At the HSE12 level, the (110) surface of MgRuNiAl [F-43m] (16.8 Å film) shows an E$_{vac}$ − E$_F$ of 4.38 eV.
At the PBEsol level, Na on the Ba site (Na$_{\mathrm{Ba}}$) (site 3 of 3) in Ba$_5$Nb$_4$O$_{15}$ [P$\bar{3}$m1, #164] (1/5 substitution) shows a total magnetic moment per cell of 0.949 μB and a maximum local spin moment of 0.133 μB.